Simulation summary

## ordered Al2S2Te0.5Se0.5 (Cm)
r²SCAN+D3(BJ) results
electron effective mass: 0.69 m₀

## Ac2SiI2 (C2/m)
TASK results
remark: doubtful
electron effective mass: 0.52 m₀

## Ba2H2BrCl3 (Pm)
r²SCAN results
remark: doubtful
electron effective mass: 0.62 m₀

## CdZn3O4 (I-42m)
r²SCAN results
electron effective mass: 0.13 m₀

## CaSrSb2O2Se3 (Cm)
SCAN results
remark: doubtful
electron effective mass: 0.34 m₀

## indium gallium selenide (InGaSe3) (Cc)
HISS results
electron effective mass: 0.18 m₀

## AlCuSeTe (Cc)
PBEsol results
electron effective mass: 0.10 m₀

## K2Pb2AsSb (P3m1)
HISS results
electron effective mass: 0.46 m₀

## barium strontium tin oxide (BaSrSnO4) (Cmc21)
r²SCAN results
electron effective mass: 0.39 m₀

## rubidium palladium oxide (Rb2PdO2) (Cmc21)
r²SCAN+D3(BJ) results
electron effective mass: 2.27 m₀

## PtRbO6I (P312)
vdW-DF2 results
remark: doubtful
electron effective mass: 1.80 m₀

## ordered CuMg0.5Zn0.5P2O7 (C2)
BEEF-vdW results
remark: doubtful: the gap is so narrow that the bands may be inverted
electron effective mass: 1.67 m₀

## TlMoOCl4 (C2)
rVV10 results
electron effective mass: 1.28 m₀

## RhTeCl (C2/m), sheet, 3 layers
optB88-vdW results
electron effective mass: 0.56 m₀

## potassium lithium rhodium hydride (K2LiRhH6) (Fm-3m)
LDA results
electron effective mass: 0.64 m₀

## Y4N2S2Se (C2/m)
AM05 results
electron effective mass: 1.11 m₀

## ordered ZnTe0.75Se0.25 (R-3m)
HSE06+D3 results
electron effective mass: 0.20 m₀

## AgGaP2S6 (C2)
rVV10 results
electron effective mass: 0.30 m₀

## MnPd2O6 (P-31m), sheet, 2 layers
rVV10 results
electron effective mass: 0.81 m₀

## Bi2SeSCl2 (Pmc21)
r²SCAN+D4 results
electron effective mass: 0.57 m₀

## ordered SnTe0.25S1.75 (Fmm2)
r²SCAN+D3(BJ) results
electron effective mass: 0.20 m₀

## Sb2S3 (P21/m), free-standing 2D crystal, 2-layer
LDA results
electron effective mass: 0.22 m₀

## U2S3OCl4 (R3m)
MS2 results
electron effective mass: 5.12 m₀

## FeWO4Cl (P4/nmm)
r²SCAN results
remark: not the ground state; doubtful
electron effective mass: 1.62 m₀